Calculated properties

ordered Sn0.2Si0.3Ge0.5 in R3m (-0.75% uniaxial strain along [0001]) was studied in DFT-PBE, where its unit-cell edge length a equals 4.142 Å, its c equals 50.38 Å, its calculated density equals 4.559 g cm⁻³, its average nearest-neighbor distance ⟨dNN⟩ equals 2.469 Å, its shortest Sn nearest-neighbour distance equals 2.596 Å and its longest Sn–X distance (X = first-shell neighbor) equals 2.667 Å.
ThCr2Si2-type SrPd2Sb2 (-0.75% biaxial strain in the (001) plane) was studied in DFT-PBEsol, where its unit-cell edge length a equals 4.579 Å, its c equals 10.97 Å, its calculated density equals 7.850 g cm⁻³, its average nearest-neighbor distance ⟨dNN⟩ equals 2.818 Å, its shortest Sr nearest-neighbour distance equals 3.543 Å and its longest Sr–X distance (X = first-shell neighbor) equals 4.051 Å. When unstrained SrPd2Sb2 (high-temperature form, ThCr2Si2 type, I4/mmm) is measured, a = 4.588, c = 10.737 Å.
PbCd3Se4 in R3m was studied in DFT (LDA), where its hole effective mass (harmonic mean over directions) equals 0.623 m_0.
TaNbAsBi in Imm2 (at 7.5 GPa) was studied in rSCAN, where its electronic density of states near the Fermi level (within about 0.2 eV) equals 0.236 states/eV per atom and its average vF equals 4.438 10⁵ m/s.